Computed values

Q: What does r²SCAN+rVV10 give for (2×1)-reconstructed Si(100) with one H on every dimer atom after H→F exchange of 0.8 per nm² (1.18 nm^2 surface supercell) (remark: from a provisional projection)?
A: The mean ICOHP per F–Si bond, added F with 1 Si neighbours is -7.95 eV and the mean ICOBI per F–Si bond, added F with 1 Si neighbors is 0.65.

Task: estimate the r²SCAN+rVV10 result for β-Si3N4(0001) with 6.0 NH2 and 6.0 NH per nm², after replacing 4.0 NH2 per nm² by F (1.50 nm^2 surface supercell) (remark: from a provisional projection).
Answer: mean ICOHP per F–Si bond, added F with 1 Si neighbours -8.66 eV and mean ICOBI per F–Si bond, added F with 1 Si neighbors 0.64